Task: estimate the DFT (r2SCAN) result for Ta3W2 (I4/mmm).
Answer: ε″ (interband, 0.5 eV) 57, ε″ (interband, 0.75 eV) 35, ε″ (interband, 1 eV) 22, ε″ (interband, 1.25 eV) 14, ε″ (interband, 1.5 eV) 14 and ε″ (interband, 2 eV) 20

Task: estimate the DFT (r2SCAN) result for TiV3Ga2C2 (P3m1).
Answer: ε″ (interband, 3 eV) 17 and ε″ (interband, 5 eV) 14

Q: What does DFT (r2SCAN) give for Cs3La(AsO4)2 (No. 164)?
A: The volume is 20 Å³ per atom.

Q: What does DFT (r2SCAN) give for WNi5Pt6 (No. 71)?
A: The magnetic polarization J is 0.14 T and the spin polarization at E_F is -26 %.

Q: What does DFT (r2SCAN) give for BaCN2 (R-3m)?
A: The C11 is 70.4 GPa, the C12 is 35.2 GPa, the C13 is 40.1 GPa, the C33 is 93.7 GPa, the C44 is 0.1 GPa and the C14 is -0.3 GPa.

Q: What does r²SCAN+rVV10 give for Rb2NaBr3 (No. 15)?
A: The conduction-band effective mass is 0.38 m_0.

Task: estimate the r²SCAN+U+rVV10 result for BaFeI4 (I4122).
Answer: V_zz(I) 24.2 ×10²¹ V/m², EFG asymmetry parameter η at the I site 0.51, I NQCC (absolute value) 403 MHz and highest I NQR frequency 115 MHz

Task: estimate the DFT (r2SCAN) result for LaNi6Zn6 (No. 71).
Answer: modulus of rigidity 48.3 GPa, elastic modulus 129 GPa, Poisson's ratio (μ) 0.34, ρ 8.32 g/cm³, bulk modulus 132 GPa and universal anisotropy 1.1

Q: What does DFT (r2SCAN) give for YNiSi2 (No. 63)?
A: The volume is 16 Å³ per atom.

Q: What does DFT (r2SCAN) give for TiV5Ga2 (No. 115)?
A: The ΔE_f is -0.3 eV per atom.

Q: What does DFT (r2SCAN) give for ordered Sr0.5Ca0.5Pt5 (No. 47)?
A: The Ca NQCC (absolute value) is 3.23 MHz and the highest Ca NQR frequency is 0.691 MHz.

Task: estimate the DFT (r2SCAN) result for Fe5Rh (No. 12).
Answer: ω_p 5.50 eV, √⟨v_F²⟩ 5.71 ×10⁵ m/s, ρ_0λ product 11.5 ×10⁻¹⁶ Ω m², smallest intraband plasma frequency 5.20 eV, ω_p,max 5.64 eV and ρ_0λ along the best axis 9.63 ×10⁻¹⁶ Ω m²

Q: What does DFT (r2SCAN) give for Y2Mg2Cu (No. 72)?
A: The bulk resistivity times mean free path along the axis where the product is largest is 28.4 ×10⁻¹⁶ Ω m².

Q: What does DFT (r2SCAN) give for Zr3Rh2Si3 (Cmcm)?
A: The bulk resistivity times mean free path along the axis where the product is largest is 20.4 ×10⁻¹⁶ Ω m².

Task: estimate the r²SCAN+U result for Mn4OF6 (No. 186).
Answer: Weiss constant θ -160 K

Task: estimate the r²SCAN+rVV10 result for Tl2CaCdCl6 (No. 99).
Answer: conduction-band effective mass 0.53 m_0

Q: What does DFT (r2SCAN) give for Zr2Ni9Al (No. 123)?
A: The reflectivity at 450 nm is 60 %, the reflectivity at 550 nm is 60 %, the reflectivity at 633 nm is 65 % and the reflectivity at 650 nm is 66 %.

Q: What does DFT (r2SCAN) give for YScAg4 (P4/mmm)?
A: The ε′(633 nm) is 1.7 and the imaginary part of the relative permittivity at 633 nm is 18.

Q: What does DFT (r2SCAN) give for BaMg2Zn3 (No. 63)?
A: The ω_p is 3.53 eV, the √⟨v_F²⟩ is 4.72 ×10⁵ m/s, the ρ_0λ product is 20.0 ×10⁻¹⁶ Ω m², the smallest intraband plasma frequency is 3.40 eV, the ω_p,max is 3.71 eV and the ρ_0λ along the best axis is 18.1 ×10⁻¹⁶ Ω m².

Q: What does DFT (r2SCAN) give for Hf3Co2Au3 (No. 189)?
A: The volume is 17 Å³ per atom.

Task: estimate the DFT (r2SCAN) result for Na2RuNbO6 (P21/c).
Answer: DOS at the Fermi level 0.027 per eV per atom

Task: estimate the r²SCAN+rVV10 result for BaMgCdAs2 (P3m1).
Answer: computed smallest direct gap 1.04 eV

Task: estimate the r²SCAN+rVV10 result for ordered Mg0.25Zn0.75Te (No. 121).
Answer: distance to the convex hull 14 meV per atom, E_coh 2.75 eV per atom, ρ 5.16 g/cm³ and ΔH_f (incl. SOC) -0.635 eV per atom

Task: estimate the r²SCAN+U result for Na4CoPd3O8 (C2/m).
Answer: total magnetic moment per atom 0.1 μB/atom